DFT results

We ran OFR2 on rhombohedral Li₅NaO₆ (#155) (remark: doubtful: the cell and its end members may not have kept one structure) and found that its ΔE_mix vs. P-6m2 LiO and P-6m2 NaO is 55.61 meV per atom.